DFT results

At the r²SCAN+D3(BJ) level, a freestanding sheet of InSbTe3 (Pnma) (layer count 2) shows a directional harmonic mean hole mass ⟨1/m_h*⟩⁻¹ of 0.368 m_0. According to PBEsol, Mg-site Pb (PbMg) (site 5 of 7) in Mg14ZrAl (Amm2) (substitution level 1/28) has a substitutional energy of -0.23 eV. According to HSE06+D3, a sheet of Po2Bi2S (R-3m) (2 layers) has a cleaving energy of 0.29 J/m². According to HSE06, the cristobalite-type GeO2(100) surface (P4_12_12) (thickness t = 10.0 Å) has an ionization potential (IP) of 9.47 eV. At the PBEsol level, Al-site Zn (ZnAl) in BeAl2SiN4 (I-42m) (substitution level 1/16) shows a total magnetic moment per cell of 1 μ_B and a highest spin moment of any atom of 0.112 μ_B. At the r2SCAN level, VRh3Ga2 (P4/mmm) shows a lattice constant a of 2.856 Å and a length of lattice vector c of 9.926 Å. At the BEEF-vdW level, Ni substituting for Au (next to 7 In and 1 Sb) in Au3In4Sb2 (P3m1) (1 in 12) shows a density of states N(E) averaged over approximately E_F ± 0.4 eV of 0.366 states/eV per atom. At the BEEF-vdW level, AcTlSe2 (R-3m) (remark: doubtful: it includes the strain energy of another functional's geometry) shows a formation energy per atom of -1.49 eV per atom. At the r2SCAN level, Ni-site Cu (CuNi) in double perovskite Sr2NiWO6 (I4/m) (substitution level 1/4) (remark: doubtful) shows a mean distance between the dopant and its 6 nearest neighbours of 2.058 Å and a relative change in volume per atom of 0.369 %. According to PET-MAD-S 1.6+D3(BJ) (machine-learned potential), a freestanding sheet of Bi2PoSe2 (R3m) (1-layer) has a cleaving energy of 0.44 J/m². According to PBEsol, the PdNi5(10-10) surface (P-62m) (thickness t = 15.1 Å) has a magnetic moment per atom of 0.62 μB per atom. According to PBEsol, the V2Pd2C(10-11) surface (R-3m) (thickness t = 4.9 Å) has a calculated bandgap of 0.00 eV. According to HSE06, the IrNiCu4(110) surface (P4/mmm) (thickness t = 9.2 Å) has a calculated bandgap of 0.00 eV. According to DSH, a neutral Ca vacancy in RbKCaH4 (I4mm) (35-atom cell) has a calculated width of the largest electronic gap close to E_F of 2.109 eV, a total magnetic moment per cell of 2 μ_B and a highest spin moment of any atom of 0.325 μ_B. According to PBEsol, a neutral Nb vacancy in Be12Nb (I4/mmm) (52-atom cell) has a density of states N(E) averaged over approximately E_F ± 0.4 eV of 0.192 states/eV per atom. At the SOGGA level, a freestanding sheet of Nb2Mo3S7Se3 (Cm) (1-layer) (remark: doubtful) shows a CBM depth below vacuum of 5.69 eV. At the PBEsol level, the (010) surface of Cd2HgZn2S5 (Cm) (4.0 Å film) shows a specific surface energy of 0.33 J/m². According to HSE06, Sc-site La (LaSc) (site 2 of 2) in Sc2S3 (Fddd) (6.25% La-doped) has a lattice constant a of 7.547 Å, a cell parameter along the b axis of 10.55 Å, a length of lattice vector c of 22.16 Å, a mean distance between the dopant and its 6 nearest neighbours of 2.784 Å and a relative change in volume per atom of 3.336 %. At the PBEsol level, Co-site Pt (PtCo) (site 5 of 7) in Co7NiCu4 (P3m1) (3.57% Pt-doped) shows a density of states N(E) averaged over approximately E_F ± 0.4 eV of 0.849 states/eV per atom, a near-E_F spin polarization of -42.56 %, a total magnetic moment per cell of 44.03 μ_B and a highest spin moment of any atom of 1.706 μ_B. At the PBEsol+D3(BJ) level, a sheet of AgCuS6 (C2/m) (1 layer) shows a density of states N(E) averaged over approximately E_F ± 0.2 eV of 0.354 states/eV per atom. According to LDA, the (110) surface of Ti2Nb2CN3 (P4/mmm) (10.8 Å film) has a density of states N(E) averaged over approximately E_F ± 0.2 eV of 0.414 states/eV per atom. According to r²SCAN+D3(BJ)-ATM+SOC, the neutral H interstitial (H_i) in Sc2Te (I4/mmm) (periodic cell with 30 atoms) has a density of states N(E) averaged over approximately E_F ± 0.4 eV of 0.807 states/eV per atom. According to AM05, neutral antisite Co on the Au sublattice (CoAu) in ZrCo4Au (F-43m) (pure-element reservoirs, 24-atom supercell) (remark: doubtful: it includes the strain energy of another functional's geometry) has a formation energy of 0.98 eV. According to PBEsol, a neutral Fe-on-Co antisite in FeCoSb4 (P2/m) (24-atom cell, from the pure elements) has a formation energy of 0.42 eV. At the PBEsol+DMFT level, Fe2Sb3 (R-3c) shows a largest screened d-shell local moment in the paramagnetic phase of 0.429 μ_B, a largest unscreened (instantaneous) d-shell local moment of 1.746 μ_B and a quasiparticle mass enhancement of 1.517. According to GAM, Ga-site Sn (SnGa) in Sc2AgGa (P4/mmm) (substitution level 1/8) (remark: doubtful: it includes the strain energy of another functional's geometry) has a substitutional energy of 0.30 eV. At the TASK level, As2S2O (C2) shows a directional harmonic mean hole mass ⟨1/m_h*⟩⁻¹ of 1.090 m_0. At the HSE06 level, a neutral Hf vacancy (site 1 of 4) in Hf4Nb2TiC7 (Imm2) (28-atom cell, from the pure elements) (remark: doubtful: it includes the strain energy of another functional's geometry) shows a formation energy of 8.58 eV. According to r²SCAN+D3(BJ)-ATM, a freestanding sheet of MoReS3Te (Pmn2_1) (layer count 2) (remark: doubtful) has a work function φ of 4.44 eV. At the optB88-vdW level, Na4AgCl5 (C2/m) shows a calculated width of the largest electronic gap close to E_F of 3.186 eV and a calculated energy of the lowest unoccupied state relative to the highest occupied state of 3.186 eV. At the LDA level, the ordered PbSe0.4Te0.6(100) surface (Immm) (thickness t = 8.9 Å) (remark: doubtful: the cells may differ in a second way, such as a distortion that only some of them made, so their differences needn't come from the stated change) shows a CBM depth below vacuum of 4.07 eV. According to LDA, the Ba2CoN2(001) surface (I4/mmm) (thickness t = 12.7 Å) has a magnetic moment per atom of 0.20 μB per atom.